Q: What does DFT-r2SCAN give for tetragonal BaZn2Bi2 (space group I4/mmm, no. 139) (uniaxial [110] strain of +1.5%)?
A: The atomic volume is 28 Å3/atom.

Task: estimate the OFR2 result for trigonal Hf6NO (space group P-3, no. 147) (remark: doubtful: it includes the strain energy of another functional's geometry).
Answer: total-energy difference E − E(ordered R-3) 3.906 meV/atom

Task: estimate the DFT-PBEsol result for orthorhombic PdRu5Ge3 (space group Amm2, no. 38).
Answer: theoretical density 10.74 g cm⁻³, average distance from each atom to its closest neighbor 2.427 angstrom, length of lattice vector a 3.801 angstrom, unit cell dimension b 11.05 angstrom, lattice constant c 6.105 angstrom and average distance from the Ru site to the atoms in its nearest-neighbour shell 2.656 angstrom

Q: What does SevenNet-0 (machine-learned potential) give for trigonal NbCo2Cu3Al2 (space group P3m1, no. 156)?
A: The Hill-averaged shear modulus GH is 33.36 GPa, the Young's modulus (Voigt–Reuss–Hill average) is 93.59 GPa, the C11 is 207.7 GPa, the C12 is 152.9 GPa, the C13 is 113.5 GPa and the C33 is 268.1 GPa.